With HSE12s, we obtain for a sheet of H2 S2 Sr1 (2L, θ = 180°, H atop S) an electron affinity of 1.14 eV.
Calculations on a sheet of Ca1 I1 Mg1 Sb1 with LDA yield an electron affinity of 3.93 eV.
Calculations on a sheet of At2 Pb1 (double layer, interlayer rotation 180°, At–At eclipsed across the interface) with LDA yield an electron affinity of 4.23 eV.
Calculations on a sheet of SnHgSe2 with HISS (remark: doubtful) yield an electron affinity of 4.30 eV.
With HSE06+D3, we obtain for a sheet of H1 Nb1 S2 (double layer, interlayer rotation 180°, S–S eclipsed across the interface) an electron affinity of 4.03 eV.
With HSE06+D3, we obtain for a sheet of GeP (germanium monophosphide) (2L, θ = 180°, P atop Ge) (remark: doubtful) an electron affinity of 4.28 eV.
Calculations on a sheet of Po2Bi2S (two layers, turned 180°, Po over Po) with HSE06+D3 yield an electron affinity of 4.23 eV.
With r²SCAN+D3(BJ), we obtain for a sheet of NiO2 (nickel(IV) oxide) (double layer, interlayer rotation 180°, O–O eclipsed across the interface) an electron affinity of 6.99 eV.